Simulation summary

Q: What does r2SCAN molecular dynamics give for the recoil ejection of Ti from the surface of initially bare TiN(100), then modified (N replaced by O: 8.4 per nm²) (kick along the outward normal to the Ti atom, which has 2 Ti-N and 3 Ti-O bonds to the surface and lies 0.36 Å below the highest atom, 0.71 nm² cell at 0 K) (remark: not checked against measurements; the free atom's calculated spin isn't the real one's)?
A: The estimated asymptotic outward kinetic energy of Ti for an initial recoil energy of 6.922 eV is 0.36 eV and the estimated asymptotic outward kinetic energy of Ti for an initial recoil energy of 10.01 eV is 3.26 eV.